Q: What does PBEsol give for fluorine replacing silicon in molybdenum silicide (MoSi₂) in I4/mmm (remark: not checked against measurements)?
A: The defect formation energy relative to the lowest-energy F site at the Mo-rich limit where a native defect becomes spontaneous is 0.00 eV, the defect formation energy relative to the lowest-energy F site at the Si-rich limit where a native defect becomes spontaneous is 3.62 eV and the formation energy relative to the most stable F site, at the midpoint of the chemical potential range is 0.00 eV.

Q: What does r2SCAN give for off-center substitutional F at the Al site in Al-Ti compound Al₃Ti in I4/mmm (Al 4d site, D0_22 structure) (remark: not checked against measurements)?
A: The defect formation energy relative to the lowest-energy F site at the Al-rich limit where a native defect becomes spontaneous is 2.32 eV, the defect formation energy relative to the lowest-energy F site at the Ti-rich limit where a native defect becomes spontaneous is 0.57 eV and the formation energy relative to the most stable F site, at the midpoint of the chemical potential range is 1.00 eV.

Task: estimate the r2SCAN result for off-center F on Ru's site in RuAl in Pm-3m (remark: not checked against measurements).
Answer: defect formation energy relative to the lowest-energy F site at the Ru-rich limit where a native defect becomes spontaneous 0.00 eV, defect formation energy relative to the lowest-energy F site at the Al-rich limit where a native defect becomes spontaneous 0.00 eV and formation energy relative to the most stable F site, at the midpoint of the chemical potential range 0.00 eV

Task: estimate the RPBE result for off-center substitutional F at the Mo site in molybdenum silicide (Mo₃Si) in Pm3̄n (remark: not checked against measurements).
Answer: defect formation energy relative to the lowest-energy F site at the Mo-rich limit where a native defect becomes spontaneous 0.65 eV, defect formation energy relative to the lowest-energy F site at the Si-rich limit where a native defect becomes spontaneous 0.00 eV and formation energy relative to the most stable F site, at the midpoint of the chemical potential range 0.00 eV

Task: estimate the r2SCAN result for off-center substitutional F at the Al site in Al-Nb compound Al₃Nb in I4/mmm (D0_22-ordered, aluminum site at Wyckoff 2b) (remark: not checked against measurements).
Answer: defect formation energy relative to the lowest-energy F site at the Al-rich limit where a native defect becomes spontaneous 3.61 eV, defect formation energy relative to the lowest-energy F site at the Nb-rich limit where a native defect becomes spontaneous 0.04 eV and formation energy relative to the most stable F site, at the midpoint of the chemical potential range 1.42 eV

Q: What does r2SCAN give for interstitial F in ZrSi2 in Cmcm (remark: not checked against measurements; a host atom left its site as it relaxed)?
A: The defect formation energy relative to the lowest-energy F site at the Zr-rich limit where a native defect becomes spontaneous is 1.80 eV, the defect formation energy relative to the lowest-energy F site at the Si-rich limit where a native defect becomes spontaneous is 1.24 eV and the formation energy relative to the most stable F site, at the midpoint of the chemical potential range is 1.02 eV.

Q: What does r2SCAN give for off-center substitutional F at the Pt site in platinum silicide (PtSi) in Pnma (remark: not checked against measurements; the crystal distorts easily, so it may depend on the cell)?
A: The defect formation energy relative to the lowest-energy F site at the Pt-rich limit where a native defect becomes spontaneous is 0.01 eV, the defect formation energy relative to the lowest-energy F site at the Si-rich limit where a native defect becomes spontaneous is 0.00 eV and the formation energy relative to the most stable F site, at the midpoint of the chemical potential range is 0.00 eV.

Task: estimate the PBEsol result for off-center substitutional F at the Cu site in Cu-Al compound CuAl₂ in I4/mcm (remark: not checked against measurements).
Answer: defect formation energy relative to the lowest-energy F site at the Cu-rich limit where a native defect becomes spontaneous 1.50 eV, defect formation energy relative to the lowest-energy F site at the Al-rich limit where a native defect becomes spontaneous 0.61 eV and formation energy relative to the most stable F site, at the midpoint of the chemical potential range 1.06 eV